Calculated properties

When O₁₃Sb₆ (space group No. 44) is calculated with DFT (r2SCAN), the electron mass (along a) is 0.39 m_e, the electron mass (along c) is 0.54 m_e and the electron mass (along b) is 0.66 m_e.

We ran r2SCAN+U+rVV10 on Br₄Cl₃SeTi₃ (space group No. 143) and found that its electron mass (in the ab plane) is 8.7 m_e and its electron mass (along c) is 49 m_e.

When RbPuWO6 (space group Imma) is calculated with DFT (r2SCAN), the electron mass (along b) is 10 m_e, the electron mass (along c) is 15 m_e and the electron mass (along a) is 20 m_e.

When F₅KORb₂Ti (space group No. 107) is calculated with DFT (r2SCAN), the electron mass (in the ab plane) is 14 m_e.

We ran DFT (r2SCAN) on CaGe₂MgS₆ (space group No. 15) and found that its electron mass (along [10−1]) is 0.37 m_e, its electron mass (at 24° from the normal to the ab plane) is 0.67 m_e and its electron mass (along b) is 0.85 m_e.

We ran DFT (r2SCAN) on In₆O₁₂RaSr₂ (space group No. 174) and found that its electron mass (in the ab plane) is 0.27 m_e and its electron mass (along c) is 0.23 m_e.

When C₁₆H₁₅NO (space group No. 1) is calculated with r2SCAN+rVV10, the electron mass (along a) is 1.4 m_e, the electron mass (at 7° from b) is 3.0 m_e and the electron mass (at 2° from the normal to the ab plane) is 16 m_e.

When ScInVCl6 (space group P-31c) is calculated with r2SCAN+U+rVV10, the electron mass (in the ab plane) is 6.1 m_e and the electron mass (along c) is 3.7 m_e.

We ran DFT (r2SCAN) on AsNaS₂ (space group No. 14) and found that its electron mass (along b) is 0.29 m_e, its electron mass (at 6° from c) is 0.98 m_e and its electron mass (at 6° from the normal to the bc plane) is 2.7 m_e.

We ran r2SCAN+rVV10 on Au₂Cs₂SSe (space group No. 38) and found that its electron mass (along a) is 0.29 m_e, its electron mass (along c) is 0.50 m_e and its electron mass (along b) is 1.1 m_e.

When KBa4Ti5O14F (space group P4/mmm) is calculated with DFT (r2SCAN), the electron mass (in the ab plane) is 0.62 m_e and the electron mass (along c) is 5.3 m_e.

When hafnium triselenide (space group No. 11) is calculated with r2SCAN+rVV10, the electron mass (at 2° from a) is 0.13 m_e, the electron mass (at 2° from the normal to the ab plane) is 4.2 m_e and the electron mass (along b) is 7.9 m_e.

We ran r2SCAN+rVV10 on C₁₂H₁₀Cl₂HgN₂ (space group No. 2) and found that its electron mass (at 4° from [011]) is 1.1 m_e, its electron mass (at 4° from the normal to the bc plane) is 2.8 m_e and its electron mass (at 8° from [01−1]) is 33 m_e.

When O₈P₂RaW (space group No. 12) is calculated with r2SCAN+U, the electron mass (along a) is 5.1 m_e and the electron mass (along b) is 12 m_e.

When Br₆CdRbSb (space group No. 149) is calculated with r2SCAN+rVV10, the electron mass (in the ab plane) is 1.2 m_e and the electron mass (along c) is 0.96 m_e.

We ran r2SCAN+U on CsRb2CrO4 (space group I-42m) and found that its electron mass (in the ab plane) is 2.5 m_e and its electron mass (along c) is 4.2 m_e.